Calculations on Zr3Ge2 (zirconium germanide) in P4/mbm with r2SCAN yield a density of 7.14 g/cm³, an energy above competing phases of -4 meV/atom, a cohesive energy of 5.85 eV/atom and a states at Fermi level of 0.76 per eV per atom.
Calculations on PtBi2 intermetallic in Fm-3m with r2SCAN yield a density of 12.88 g/cm³, an energy above competing phases of 70 meV/atom, a cohesive energy of 3.62 eV/atom and a states at Fermi level of 0.37 per eV per atom. Experiment gives PtBi2 (pyrite, Pa-3) a density of 13.526 g/cm³ (298 K).
Calculations on RhWO4 in Cmmm with r2SCAN+U yield a density of 8.86 g/cm³ and an energy above competing phases of 61 meV/atom.
With rev-vdW-DF2, we obtain for KMgRhF6 (potassium magnesium rhodium fluoride) in Pnma a density of 3.70 g/cm³ and an energy above competing phases of 8 meV/atom.